crystal & system & functional & remark & result \\
\hline
intermediate of the gas-phase ligand exchange Zr(N(CH3)2)4 + AlH3 → ZrH(N(CH3)2)3 + AlH2(N(CH3)2) & on the singlet surface, new bonds made with the old ones still present & ωB97X-D3(BJ) & - & entropy at 298 K and 1 bar relative to the separated reactants -173.7 J/(mol K); Zr-Al distance (additional bond between the two reactants) 3.01 Å; Zr-Al Mayer bond order (additional bond between the two reactants) 0.22; total Hirshfeld charge on the first reactant's atoms 0.18 e \\
reactant complex of the gas-phase reaction MoCp2 + B(OH)(OSiH3)2 → MoH(OB(OSiH3)2)Cp2 & triplet; second reactant: a molecular model of boron's hydroxyl; surface modeled: silica & ωB97X-D3(BJ) & - & entropy at 298 K and 1 bar relative to the separated reactants -158.7 J/(mol K); total Hirshfeld charge on the first reactant's atoms 0.08 e; net spin population on the first reactant's atoms 1.97 \\
the product complex of the gas-phase protolysis IrF6 + PH3 → Ir(PH2)F5 + HF & quartet & ωB97X-D3(BJ) & - & entropy at 298 K and 1 bar relative to the separated reactants -108.8 J/(mol K); total Hirshfeld charge on the first reactant's atoms -0.54 e; net spin population on the first reactant's atoms 2.15 \\
gas-phase ReF6 + AlH(CH3)2 ligand-exchange product complex before dissociation into ReHF5 and Al(CH3)2F & doublet state & ωB97X-D3(BJ) & - & entropy at 298 K and 1 bar relative to the separated reactants -172.3 J/(mol K); F-Al distance (additional bond between the two reactants) 1.85 Å; F-Al Mayer bond order (additional bond between the two reactants) 0.53; total Hirshfeld charge on the first reactant's atoms -0.19 e; net spin population on the first reactant's atoms 1.00 \\
gas-phase RuF5 + SiCl4 ligand-exchange product complex before dissociation into RuClF4 and SiCl3F & S = 3/2 & ωB97X-D3(BJ) & - & entropy at 298 K and 1 bar relative to the separated reactants -151.5 J/(mol K); total Hirshfeld charge on the first reactant's atoms -0.25 e; net spin population on the first reactant's atoms 2.83 \\
product complex of the gas-phase protolysis NiCp(NO) + CH3OH → Ni(CH3O)(NO) + CpH & singlet state & ωB97X-D3(BJ) & spin-contaminated & entropy at 298 K and 1 bar relative to the separated reactants -111.3 J/(mol K); total Hirshfeld charge on the first reactant's atoms 0.22 e; magnitude of the net spin population on the first reactant's atoms 0.13 \\
the reactant complex of the gas-phase protolysis Hf(OH)Cl3 + H2O → Hf(OH)2Cl2 + HCl & singlet & ωB97X-D3(BJ) & - & entropy at 298 K and 1 bar relative to the separated reactants -134.3 J/(mol K); total Hirshfeld charge on the first reactant's atoms -0.20 e \\
an intermediate of the gas-phase ligand exchange ScCp2Cl + Al(CH3)3 → Sc(CH3)Cp2 + Al(CH3)2Cl & singlet, with both the old and the new bonds & ωB97X-D3(BJ) & - & entropy at 298 K and 1 bar relative to the separated reactants -214.7 J/(mol K); total Hirshfeld charge on the first reactant's atoms 0.13 e \\
intermediate of the gas-phase oxidative addition Rh(hfac)(CO) + HCl → RhH(hfac)Cl(CO) & singlet, with both the old and the new bonds; hfac: hexafluoroacetylacetonate & ωB97X-D3(BJ) & - & entropy at 298 K and 1 bar relative to the separated reactants -138.4 J/(mol K); total Hirshfeld charge on the first reactant's atoms -0.05 e \\
reactant complex (RC) of the protolysis Hf(NH2)3Cl(g) + NH3(g) → Hf(NH2)4(g) + HCl(g) & singlet state & ωB97X-D3(BJ) & - & entropy at 298 K and 1 bar relative to the separated reactants -134.6 J/(mol K); total Hirshfeld charge on the first reactant's atoms -0.25 e \\
product complex for WF6 + Si(OH)(OSiH3)3 → W(OH)F5 + SiF(OSiH3)3 in the gas phase & singlet; second reactant: a molecular model of a lone silanol; surface modeled: silica & ωB97X-D3(BJ) & - & entropy at 298 K and 1 bar relative to the separated reactants -184.1 J/(mol K); total Hirshfeld charge on the first reactant's atoms -0.14 e \\
gas-phase Hf(CH3O)4 + GeH4 ligand-exchange product complex before dissociation into HfH(CH3O)3 and GeH3OCH3 & singlet state & ωB97X-D3(BJ) & - & entropy at 298 K and 1 bar relative to the separated reactants -144.1 J/(mol K); total Hirshfeld charge on the first reactant's atoms -0.04 e \\
reactant-side complex in the gas-phase protolytic ligand exchange ReCl5 + HN(CH3)2 → Re(N(CH3)2)Cl4 + HCl & spin multiplicity 3 & ωB97X-D3(BJ) (ωB97X-V for some structures) & - & entropy at 298 K and 1 bar relative to the separated reactants -171.3 J/(mol K) \\
gas-phase RhF6 + In(CH3)3 ligand-exchange product complex before dissociation into Rh(CH3)F5 and In(CH3)2F & S = 3/2 & ωB97X-D3(BJ) & - & entropy at 298 K and 1 bar relative to the separated reactants -113.4 J/(mol K); F-In distance (shorter additional bond between the two reactants) 2.08 Å; F-In Mayer bond order (shorter additional bond between the two reactants) 0.40; F-In distance (longer additional bond between the two reactants) 2.26 Å; F-In Mayer bond order (longer additional bond between the two reactants) 0.20; total Hirshfeld charge on the first reactant's atoms -0.76 e \\
the reactant complex of the gas-phase ligand exchange In(CH3)Cl2 + Al(CH3)3 → In(CH3)2Cl + Al(CH3)2Cl & singlet & ωB97X-D3(BJ) & - & entropy at 298 K and 1 bar relative to the separated reactants -189.5 J/(mol K); In-Al distance (additional bond between the two reactants) 2.66 Å; In-Al Mayer bond order (additional bond between the two reactants) 0.22; C-Al distance (additional bond between the two reactants) 2.20 Å; C-Al Mayer bond order (additional bond between the two reactants) 0.54; total Hirshfeld charge on the first reactant's atoms -0.05 e \\
product complex of the gas-phase abstraction Ni(Me-amd)2 + OH → Ni(CH3NC(CH3)NCH2)(Me-amd) + H2O & doublet; Me-amd: N,N'-dimethylacetamidinate & ωB97X-D3(BJ) & - & entropy at 298 K and 1 bar relative to the separated reactants -124.9 J/(mol K); total Hirshfeld charge on the first reactant's atoms 0.23 e; net spin population on the first reactant's atoms 1.00 \\
reactant complex of the gas-phase ligand exchange MoHCp(CO)3 + AlCl3 → MoCpCl(CO)3 + AlHCl2 & singlet state & ωB97X-D3(BJ) & - & entropy at 298 K and 1 bar relative to the separated reactants -165.5 J/(mol K); Mo-Al distance (additional bond between the two reactants) 3.20 Å; Mo-Al Mayer bond order (additional bond between the two reactants) 0.21; total Hirshfeld charge on the first reactant's atoms 0.35 e \\
the reactant complex of the gas-phase protolysis WO(OH)F3 + H2O → WO(OH)2F2 + HF & singlet & ωB97X-D3(BJ) & - & entropy at 298 K and 1 bar relative to the separated reactants -156.1 J/(mol K); total Hirshfeld charge on the first reactant's atoms -0.20 e \\
reactant complex (RC) for the ligand-exchange reaction MoI4 + SiH(CH3)3 → MoHI3 + SiI(CH3)3 in the gas phase & spin multiplicity 3 & ωB97X-D3(BJ) & - & entropy at 298 K and 1 bar relative to the separated reactants -156.0 J/(mol K); Mo-Si distance (additional bond between the two reactants) 3.37 Å; Mo-Si Mayer bond order (additional bond between the two reactants) 0.12; total Hirshfeld charge on the first reactant's atoms -0.09 e; net spin population on the first reactant's atoms 1.98 \\
the product complex of the gas-phase protolysis Ir(Me-amd)(CO)2 + HI → IrI(CO)2 + HMe-amd & singlet; HMe-amd: N,N'-dimethylacetamidine, Me-amd: N,N'-dimethylacetamidinate & ωB97X-D3(BJ) & - & entropy at 298 K and 1 bar relative to the separated reactants -147.0 J/(mol K); total Hirshfeld charge on the first reactant's atoms 0.17 e \\
reactant complex of the gas-phase abstraction Co(acac)2 + O → Co(CH3C(O)CHC(CH2)O)(acac) + OH & sextet; acac: acetylacetonate & ωB97X-D3(BJ) & - & entropy at 298 K and 1 bar relative to the separated reactants -118.9 J/(mol K); Co-O distance (additional bond between the two reactants) 1.74 Å; Co-O Mayer bond order (additional bond between the two reactants) 1.29; total Hirshfeld charge on the first reactant's atoms 0.21 e; net spin population on the first reactant's atoms 3.68 \\
the reactant complex of the gas-phase protolysis Zr(OH)2F2 + H2O → Zr(OH)3F + HF & singlet & ωB97X-D3(BJ) & - & entropy at 298 K and 1 bar relative to the separated reactants -140.3 J/(mol K); total Hirshfeld charge on the first reactant's atoms -0.20 e \\
the product complex of the gas-phase ligand exchange SiHCl(CH3)2 + Al(CH3)3 → SiH(CH3)3 + Al(CH3)2Cl & singlet & ωB97X-D3(BJ) & - & entropy at 298 K and 1 bar relative to the separated reactants -162.3 J/(mol K); Si-Al distance (additional bond between the two reactants) 3.17 Å; Si-Al Mayer bond order (additional bond between the two reactants) 0.12; H-Al distance (additional bond between the two reactants) 1.89 Å; H-Al Mayer bond order (additional bond between the two reactants) 0.22; total Hirshfeld charge on the first reactant's atoms -0.02 e \\
reactant complex (RC) of the protolysis Ta(CH3)3Cl2(g) + N2H4(g) → Ta(NH2NH)(CH3)3Cl(g) + HCl(g) & singlet state & ωB97X-D3(BJ) & - & entropy at 298 K and 1 bar relative to the separated reactants -194.2 J/(mol K); total Hirshfeld charge on the first reactant's atoms -0.42 e \\